First-principles data

| formula | symmetry | method | formation energy [eV per atom] |
|---|---|---|---|
| C7H4N4O3Zn | P21/c | r2SCAN+rVV10 | -0.41 |
| triclinic C8H8O4F2 | P-1 | r2SCAN+rVV10 | -0.56 |
| cubic Sr2Mg6IrPd | Fm-3m | r2SCAN | -0.27 |
| hexagonal Mg5Rh2 | P63/mmc | r2SCAN | -0.37 |
| tetragonal VPdGa2 | P4/mmm | r2SCAN | -0.41 |
| GdFeCoSi2 | I-4m2 | r2SCAN | -0.62 |
| monoclinic Rb2(AsF6)F2 | C2/m | r2SCAN | -2.44 |
| cubic AgCdCr4Se8 | F-43m | r2SCAN | -0.74 |
| monoclinic Na3Ce2ScS6 | C2/m | r2SCAN | -2.05 |
| Rh4AuIn5 | P4/mmm | r2SCAN | -0.43 |
| monoclinic Ba6O5Se | C2/m | r2SCAN | -2.60 |
| orthorhombic Li4I3Br | Pmn21 | r2SCAN+rVV10 | -1.45 |